DFT results

Formula & System & Theory & Remark & Transition-state energy relative to the separately adsorbed reactants [eV] \\
\hline
the reaction dmpd* + O* → CH3C(CH)CHC(CH2)CH3* + OH* on Ru(0001) & dmpd: 2,4-dimethylpentadienyl & optB88-vdW//rev-vdW-DF2 & the same calculation in rev-vdW-DF2 missed its lab check & 1.51 \\
CH$_{2}$C(C)O* + O* -> CHC(C)O* + OH* on Mo (110) & - & RPBE//rev-vdW-DF2 & - & 1.90 \\